## HfMoAs4 (Cm), (010) surface, 8.4 Å film
RPBE results
work function: 4.32 eV

## tetragonal Zr2N (P42/mnm), (001) surface plane, 8.2 Å slab
DFT-PBEsol results
work function: 3.12 eV